First-principles data

[HSE06] α-Al2O3, (Mg_Al + Zn_Al) complex, charge +1, spin 3/2, about C1 symmetry, nucleus: O with 3 Al at 1.87 to 2.06 Å and 1 Mg at 2.33 Å, with the most spin: principal ¹⁷O hyperfine value (smallest in size) = 20.7 MHz, principal ¹⁷O hyperfine value (middle in size) = 20.8 MHz, principal ¹⁷O hyperfine value (largest in size) = -91.2 MHz, core-polarization part of the isotropic ¹⁷O hyperfine coupling = 31.3 MHz
[HSE06 on r2SCAN+rVV10 geometries] tetragonal (P42/nmc) HfO2 with Si on 6.25% of the cation sites and Sn on 6.25% of the cation sites, stress-free, one quasi-random Hf28Si2Sn2O64 cell (remark: not checked against measurements; the tetragonal cell is distorted, and is tetragonal only on average): theoretical band gap (counting any defect levels) = 5.35 eV
[r2SCAN with semicore states] amorphous oxide with a metal composition of In:Ga:Zn = 1:3:6, O atom (bonded to 1 Ga and 3 Zn at 1.83 to 2.41 Å), defect-free, melt-quenched sample 6 (remark: such values missed their lab check; a learned potential made the glass): quadrupole coupling C_Q of ¹⁷O = 2.88 MHz
[r2SCAN] Si vacancy close to the SiO2/strained Si0.5Ge0.5(001) interface (in-plane lattice constant of Si), 0.6 Å into the amorphous SiO2 from interface 1, at a site bonded to 1 Ge + 2 O + 1 Si, Fermi level at the VBM of Si0.5Ge0.5, against Si (remark: one site in one model; its rebonding leaves an atom further out short of a bond; not converged with the cell's size; not checked against measurements): formation energy (charge 0) = 1.66 eV, formation energy (charge -1) = 1.49 eV, formation energy (charge -2) = 1.89 eV
[r2SCAN+rVV10] initially clean Ag(100) after adsorption of 24.1 F atoms per nm², 1.33 nm² surface cell (remark: a rebuilt layer, which a real surface needn't reach): mean Bader charge before the modification (surface Ag bonded to 4 F of the added atoms) = 0.01 e, mean Bader charge after the modification (surface Ag bonded to 4 F of the added atoms) = 0.48 e, mean length of the intact back bonds to Ag before the modification (surface Ag bonded to 4 F of the added atoms) = 2.882 Å, mean length of the intact back bonds to Ag after the modification (surface Ag bonded to 4 F of the added atoms) = 2.944 Å
[HSE06 on r2SCAN+rVV10 geometries] gallium-doped Hf0.25Zr0.75O2 in the polar Pca2_1 phase, Ga on 12.5% of cation sites with compensating V_O on 3.12% of O sites, stress-free, one Zr21Hf7Ga4O62 SQS, homogeneous ferroelectric reversal, oxygen shifting across the cation planes via the Pbcm phase (remark: not checked against measurements; the polar phase is strongly distorted; includes an atom's hop to another site): switching barrier = 169.9 meV per formula unit
[harmonic transition-state theory on RPBE//rev-vdW-DF2] H transfer from adsorbed CH3CH to the Si/Ti-terminated C54-TiSi2(131) surface (unit cell with a < b < c) to give CH3C* and H*: log10 of the forward rate constant in s⁻¹ (200 °C) = 5.3, log10 of the forward rate constant in s⁻¹ (300 °C) = 6.7, log10 of the forward rate constant in s⁻¹ (400 °C) = 7.7, log10 of the backward rate constant in s⁻¹ (300 °C, per site at unit coverages) = 8.7
[optB88-vdW//rev-vdW-DF2] elementary step MoOCl3* → MoOCl2* + Cl* on O-covered Mo(110) with 10.7 preadsorbed O atoms per nm², surface cell area 1.12 nm² (remark: the same calculation in rev-vdW-DF2 missed its lab check on clean surfaces' barriers; the layer has a lower arrangement that the search missed; the layer rearranges into a higher form than its reference, and a lower one may exist): energy of the transition state relative to the gas-phase reactant = -2.69 eV, energy of the transition state less that on the clean surface, both relative to the gas = 2.42 eV
[r2SCAN] cubic CuI (space group F-43m), sheared along [-1-12] on (111), cell otherwise free to relax: volume change (at 21% shear strain) = -0.5 %, volume change (at 24.5% shear strain) = -0.5 %, volume change (at 28% shear strain) = -0.3 %, volume change (at 29.8% shear strain) = 0.0 %, volume change (at 31.5% shear strain) = 0.7 %
[HSE06 on r2SCAN geometries] amorphous oxide with a metal composition of In:Ga:Zn = 5:1:6, O atom (bonded to 2 In, 1 Ga and 1 Zn; 3.85 Å from the defect) at an O vacancy holding one H (charge -1; as H on metal; the missing O was bonded to 4 In; nearest metals In at 1.5 Å, In at 2.1 Å, In at 2.2 Å, In at 2.5 Å and Zn at 3.7 Å) (remark: such values missed their lab check; a learned potential made the glass; it may ionize in a larger cell; metals trap two of the electrons, and in HSE06 such forms are almost never as stable as charge +1): quadrupole coupling C_Q of ¹⁷O = -2.98 MHz
[PBEsol (partly with r2SCAN force constants) + T-matrix and Boltzmann transport] zinc-blende GeSi (space group F-43m), Au on Ge's site, ordered model, charge +1, no free-carrier scattering, 1e20 defects/cm³ (remark: the same calculation in r2SCAN missed its lab check on dopants that give free carriers; rough, as its electronic state depends on the k-points; the real, disordered material conducts heat much less well; the force constants are rough): lattice thermal conductivity at 300 K (free paths limited by boundaries to 20 nm) = 6.06 W/(m K), lattice thermal conductivity at 300 K (free paths limited by boundaries to 100 nm) = 10.2 W/(m K), lattice thermal conductivity at 300 K (free paths limited by boundaries to 1000 nm) = 13.7 W/(m K)
[HSE06+D3(BJ)//r2SCAN+rVV10] Nb_4 on the (101) face of α-cristobalite SiO2, single silanol number 4.9 OH/nm², unreacted on the surface (remark: the same calculation in r2SCAN+rVV10 missed its lab check; may include a change of the surface itself; rests on an intact structure that is metastable against reacting with the surface; a lower structure may have been missed; the heaped form may be barely stable, or a saddle): energy of the heaped or upright form less the flat-lying form = 0.65 eV
[r2SCAN] tetragonal Pt2Si (space group I4/mmm), suspended 0.45 nm diameter [001]-oriented nanowire, 6-atom Pt4Si2 repeat unit: share of the bulk's bonds lost in the ideal cut (bonds of up to 2.97 Å) = 58 %, share of undercoordinated atoms in the ideal cut = 100 %
[HSE06] orthorhombic ordered Mg0.5Zn0.5O (space group Pmc21), Br_O center, ordered alloy, substitution at a 2a site surrounded by 2 magnesium and 2 zinc atoms, on average 1.98 Å away: distance from the Br atom to its nearest neighbour, Zn (charge +1) = 2.45 Å, displacement of the Br atom from the lattice site (charge +1) = 0.14 Å
[HSE06 on r2SCAN geometries] amorphous GaZnO_x (Ga/Zn = 1/2), Ga atom (bonded to 4 O; 3.16 Å from the defect) at interstitial H (charge -1; as H on metal; nearest metals Zn at 1.6 Å, Zn at 1.7 Å, Zn at 2.9 Å, Zn at 3.1 Å and Ga at 3.2 Å) (remark: such values missed their lab check; a learned potential made the glass; usually not the lowest form at this charge): quadrupole coupling C_Q of ⁷¹Ga = 18.2 MHz
[r2SCAN] Au occupying a lattice site of Si with additional H near the interface between a film of Si4O5N2 and its Si(001) substrate, at a depth of 3.4 Å in the Si from interface 1 (remark: one site in one model; not checked against measurements): transition level above valence band of Si (0/-1) = 0.53 eV
[HSE06] Si2N2O (space group Cmc21), B on Si's site next to P on Si's site, charge -1, spin 1/2, about C1 symmetry, nucleus: N with 1 P at 1.73 Å and 2 Si at 1.73 to 1.74 Å, 1.73 Å from the atom with the most spin (remark: this charge is never the stable one): isotropic ¹⁴N hyperfine coupling a = 47.2 MHz, axial ¹⁴N hyperfine coupling b (A∥ = a + 2b) = 2.78 MHz, quadrupole coupling eQVzz/h of ¹⁴N = -2.84 MHz, field-gradient asymmetry η = 0.66, net spin on the atom (in its Voronoi cell) = 0.074 electrons, net s spin on the atom (in its PAW sphere) = 0.015 electrons
[r2SCAN] ordered Hf0.5Zr0.5O2 (space group Pc), N_i center, net spin moment: 0 μB for charge +5, 1 μB for charge +4, metastable defect configuration for charge +4 (remark: a lower electronic state was found; one charge is never the lowest (negative U); an unsure charge correction; one charge would lose its carrier to a band; a lower structure may be missing; from an extrapolated curve; such values missed their lab check): relaxation energy (charge +4, from the geometry of charge +5) = 4.55 eV
[r2SCAN with semicore states] amorphous In-Ga-Zn oxide (In:Ga:Zn = 3:2:1), In atom (bonded to 5 O at 2.07 to 2.32 Å), defect-free, quenched sample 6 (remark: such values missed their lab check, which had only other elements; a learned potential made the glass): quadrupole coupling C_Q of ¹¹⁵In = 292 MHz
[r2SCAN on HSE06 geometries] rutile SnO2, (N_O + Zn_Sn) complex, charge 0, spin 1/2, about C1 symmetry, nucleus: Sn with 5 O at 2.03 to 2.08 Å and 1 N at 2.17 Å, 2.17 Å from the atom with the most spin: net spin on the atom (in its Voronoi cell) = -0.004 electrons
[harmonic transition-state theory on optB88-vdW//rev-vdW-DF2] the reaction Ru(acac)3* → Ru(CH3C(O)CC(CH3)O)(acac)2* + H* on Al-terminated RuAl(100) precovered with 11.2 H per nm², 1.61 nm² cell, acac: acetylacetonate (remark: the same calculation in rev-vdW-DF2 missed its lab check on clean surfaces' barriers; the barrier may be far too high, as the path may not begin at the reactant's lowest pose; may be too fast, as any rise to the separated fragments isn't counted): log10 of the forward rate constant in s⁻¹ (200 °C) = -14.2, log10 of the forward rate constant in s⁻¹ (300 °C) = -9.8, log10 of the forward rate constant in s⁻¹ (400 °C) = -6.7
[r2SCAN+rVV10] Zr/Pt(111) (single adatom) (remark: this method missed its lab check on barriers; the program warned about an electronic state): hopping diffusion barrier in the easiest direction = 0.189 eV
[HSE06] an adatom of As on free-standing monolayer 2H-WS2 (remark: such sites, shapes and spins missed their lab check): net spin moment (charge +1) = 2 μB, distance from the As atom to its nearest neighbour, S (charge +1) = 2.25 Å, height of the As atom above the sheet's outer atomic plane (charge +1) = 2.20 Å, Bader charge of the As atom (charge +1) = 0.54 e, net spin moment (charge 0) = 3 μB, distance from the As atom to its nearest neighbour, S (charge 0) = 4.03 Å
[PBE0-D3(BJ) on r2SCAN+rVV10 geometries] silicon-rich hydrogenated amorphous silicon nitride (SiN:H) with 13% H (modelled as Si52N56H16), reaction Si-Si + NH3 → Si-NH2 + H-Si of one molecule with one Si-Si bond, at one 2.37 Å bond picked for a low product, with the attacked Si bonded to 3 N and 1 Si, and the leaving Si to 3 N and 1 Si at angles of 98°, 98° and 117° to the bond (remark: the same calculation in r2SCAN+rVV10 missed its lab check on reaction energies; the glass is a bond-switching model): reaction energy (from the free gas and the empty glass, negative if favourable) = -2.38 eV